Relaxed structures from a DFT study of the gas-phase abstraction ReF6 + SiCl3 → ReF5 + SiCl3F

They can include metastable forms and fragments. Learned potentials proposed many of the starting structures.

The products' complex (3 Cl, 6 F, 1 Re and 1 Si atoms, triplet), relaxed in ωB97X-D3(BJ):
11
pbc="F F F"
Re 1.525 0.047 -0.345
F 1.006 1.719 -0.97
F 0.797 0.476 1.319
F -1.723 -0.89 1.779
F 2.073 -0.435 -2.05
F 1.892 -1.662 0.274
F 3.213 0.664 0.125
Cl -2.004 1.825 0.61
Si -2.108 -0.15 0.453
Cl -3.897 -0.779 -0.182
Cl -0.774 -0.814 -1.015

The reactants' complex (3 Cl, 6 F, 1 Re and 1 Si atoms, triplet), relaxed in ωB97X-D3(BJ):
11
pbc="F F F"
Re 0.356 0.633 1.575
F -0.205 1.183 -0.098
F 0.847 2.354 1.963
F -1.326 0.909 2.203
F -0.151 -1.085 1.189
F 0.903 0.083 3.246
F 2.036 0.365 0.948
Cl 1.147 -1.301 -2.002
Si -0.858 -1.052 -2.3
Cl -1.161 0.601 -3.453
Cl -1.588 -2.69 -3.272
